| Compound | Symmetry | System | Functional | Remark | Result |
|---|---|---|---|---|---|
| lambda-neodymium orthoborate | - | pressure: 3 GPa | HSEsol | - | calculated band gap 5.47 eV |
| LaTiO2Te | P4/mmm | - | SevenNet-0 (machine-learned potential) | - | average volume per atom 18.7 Å^3/atom |
| Ba2ZnGeO5 | Pmm2 | - | MACE-MPA-0 (machine-learned potential) | without LO-TO splitting | highest-frequency Γ mode without LO–TO splitting 742 1/cm |
| K3Na11Co2O9 | P3 | - | PBE+U | - | cell parameter a 6.747 angstrom; c 10.08 angstrom |
| ordered Sn0.5Si0.5O2 | No. 5 | -2% uniaxial deformation along [001] | DFT-PBE | - | maximum distance from Si to its first-shell neighbors 1.641 angstrom; mean lateral strain ε_lat 0.235 % |
| PbPd3S4 | Pmmm | - | DFT (LDA) | - | density of states within about 0.2 eV of the Fermi energy 0.375 states/eV per atom |
| YInAlN3 | No. 12 | - | DFT (LDA) | - | calculated minimum direct band gap 1.731 eV |
| ordered PbSn0.75Ge0.25 | No. 215 | - | WC | - | density of states within about 0.2 eV of the Fermi energy 0.197 states/eV per atom |
| EuCuAlF6 | No. 163 | - | PBE+U | - | net magnetic moment μ 0.78 μB/atom |
| ordered Hf0.5Zr0.5S2 | No. 14 | - | DFT (LDA) | - | calculated minimum direct band gap 0.269 eV |
| γ-Nb4N3 | - | (001)-plane biaxial strain: -2.4% | DFT (LDA) | - | density of states within about 0.2 eV of the Fermi energy 0.371 states/eV per atom; energy relative to the unstrained structure 35.17 meV/atom; average in-plane stress (σxx + σyy)/2 (tensile > 0) -21.29 GPa |
| Zn2PCl | P-4m2 | on the lattice of Ni2PCl | DFT-r2SCAN | - | density of states within about 0.2 eV of the Fermi energy 0.320 states/eV per atom |
| Al3B4N7 | No. 8 | pressure: 8 GPa | GLLB-SC | - | directional harmonic mean hole mass ⟨1/mh*⟩⁻¹ 1.141 m₀ |
| EuReSbBi | No. 139 | - | DFT-PBE | - | maximum local spin moment 6.658 μ_B |
| Mn3Fe3C | No. 227 | - | DFT-PBE | - | cell parameter a 10.66 angstrom |
| LiAgF2 | R-3m | - | DFT-PBEsol | - | calculated band gap 1.81 eV |